{"compound": "OH-terminated α-cristobalite SiO2(101) bearing 4.9 single Si–OH groups per square nanometer", "system": "C atom (in C12H15HfO; bonded to 3 C and Hf; one of 2 alike) of the adsorbed product of the step O-Hf(MeCp)2(OMe)* + H2O → O-Hf(MeCp)2(OH)* + MeOH (earlier: Hf(MeCp)2Me(OMe) binds at O-H and loses Me as CH4), surface coverage 0.61 nm⁻²", "method": "PBEsol ΔSCF on r²SCAN+rVV10 geometries", "remark": "not checked against measurements; the product may have lower forms", "core-level C 1s binding-energy shift (relative to C bonded to 3 C and Hf in gaseous Hf(MeCp)2Me(OMe)) [eV]": 0.48}